Calculated properties

When Ba substituting for C (BaC) in 3C-SiC is calculated with DD-RSH-CAM (remark: this charge state isn't settled), the nearest-neighbour Ba–Si distance, charge state +1 is 2.76 Å, the Ba off-site displacement, q = +1 is 0.03 Å, the nearest-neighbour Ba–Si distance, charge state 0 is 2.76 Å and the Ba off-site displacement, q = 0 is 0.07 Å.